DFT results

DFT (LDA) predicts that a Bi substitutional on Si (site 1 of 3) in Si$_{4}$GeSn$_{3}$ (P2, #3) (25% Bi doping) has a DOS near E$_{F}$ (about ±0.4 eV) of 0.196 states/eV per atom. r2SCAN+rVV10 gives WMo$_{7}$N$_{8}$ (Pmm2, #25) a DOS near E$_{F}$ (about ±0.4 eV) of 0.376 states/eV per atom. DFT-r2SCAN predicts that WMoN$_{2}$ (Pmm2, #25) has a DOS near E$_{F}$ (about ±0.4 eV) of 0.508 states/eV per atom. DFT-r2SCAN gives ZrReSi (P31m, #157) a DOS near E$_{F}$ (about ±0.4 eV) of 0.250 states/eV per atom. DFT-PBE gives a neutral missing Ti atom in TaTiSi$_{2}$ (Cmmm, #65) (32-atom simulation cell) a DOS near E$_{F}$ (about ±0.4 eV) of 0.583 states/eV per atom. PW91 predicts that HfTi2N3 (P-3m1) has a DOS near E$_{F}$ (about ±0.4 eV) of 0.387 states/eV per atom. DFT-r2SCAN gives a neutral interstitial H atom in CoPtSi$_{2}$ (Pmn2$_{1}$, #31) (32-atom simulation cell) a DOS near E$_{F}$ (about ±0.4 eV) of 0.203 states/eV per atom. DFT-PBEsol gives a Cu substitutional on Ni in tetrataenite (NiFe) (6.25% Cu doping) a DOS near E$_{F}$ (about ±0.4 eV) of 0.802 states/eV per atom, a spin polarisation near the Fermi level of -31.46 %, a net magnetic moment of the simulation cell (spin only) of 50.2 μ_B and a maximum atom-resolved spin moment of 2.542 μ_B. DFT (LDA) predicts that Cu3Au-type HfIr$_{3}$ has a DOS near E$_{F}$ (about ±0.4 eV) of 0.710 states/eV per atom. r2SCAN+rVV10 predicts that Br substituting for Te (site 2 of 4) in TaW3Se4Te4 (P3m1) (1 in 12) has a DOS near E$_{F}$ (about ±0.4 eV) of 0.360 states/eV per atom. revPBE predicts that a Mn substitutional on Ti (site 6 of 8) in Ti$_{4}$AlCN$_{2}$ (P3m1, #156) (12.5% Mn doping) (remark: doubtful) has a DOS near E$_{F}$ (about ±0.4 eV) of 0.481 states/eV per atom. DFT-r2SCAN predicts that a Ge substitutional on Si in FeB-type TiSi (1/16 substitution) has a DOS near E$_{F}$ (about ±0.4 eV) of 0.382 states/eV per atom.